First-principles data

| crystal | space group | theory | heat of formation [eV/atom] |
|---|---|---|---|
| TaNi3Ga2 | P4/mmm | DFT (PBEsol) | -0.37 |